Simulation summary

C_i near SiO2 on polar-face 4H-SiC (model 3) (interface 2 of a-SiO2 with the carbon face, (000-1), of 4H-SiC, depth 0.6 Å in the SiO2, 1 C + 1 O bonds in the +2 charge state, 1 C + 1 H + 1 O + 1 Si bonds in the -2 charge state) was studied in DFT-HSE06 (remark: one site in one model), where its total spin magnetisation in charge state +1 equals 1 μ_B, its shortest bond distance from the C atom, to a neighbouring O, charge state +1 equals 1.181 Å, its IAO charge of the C atom, charge state +1 equals 0.23 e and its largest atomic Hirshfeld spin population, on O, charge state +1 equals 0.31 μ_B.

a Si vacancy near the interface between SiO2 and relaxed Si0.5Ge0.5(001) (0.8 Å into the Si0.5Ge0.5 from interface 2, at a site bonded to 1 Ge + 2 O + 1 Si) was studied in DFT-HSE06 (remark: one site in one model; the defect moves or rebonds away from this site), where its total spin magnetisation in charge state -1 equals 1 μ_B, its smallest O-Si spacing across the vacancy for defect charge -1 equals 1.63 Å and its largest atomic Hirshfeld spin population, on Si, charge state -1 equals 0.28 μ_B.